Calculated properties

Crystal, Symmetry, Case, Method, Remark, Result
the gas-phase dissociative ionization e⁻ + Mo(NtBu)Br2 → MoBr2⁺ + NtBu + 2 e⁻, -, -, ωB97M-V//ωB97X-D3(BJ), not checked against measurements, thermochemical threshold energy at 0 K 13.33 eV
gaseous tris(dimethylamido)bismuth (Bi(NMe2)3), -, "C atom (bonded to 3 H and N; one of 6 alike), isolated molecule", PBEsol ΔSCF on r2SCAN+rVV10 geometries, "its lab check passed, but lacked some of these elements", "core-level C 1s binding energy (from the vacuum level, calibrated to one measured line) 290.77 eV; core-level C 1s binding-energy shift (relative to C bonded to 4 H in gaseous CH4) -0.07 eV"
zinc-blende ZnSe, F-43m, Si on Zn's site, G0W0 from r2SCAN + r2SCAN relaxation energies, a charge may not be stable; the host's gap may be too narrow; not converged with the cell's size; not checked against measurements, transition level above valence band (+2/+1) 1.99 eV; transition level above valence band (+1/0) 1.97 eV
gaseous isobutene, -, "C atom (bonded to 2 H and C), isolated molecule", HSE06 ΔSCF on r2SCAN+rVV10 geometries, -, "core-level C 1s binding energy (from the vacuum level, calibrated to one measured line) 289.81 eV; core-level C 1s binding-energy shift (relative to C bonded to 4 H in gaseous CH4) -1.03 eV"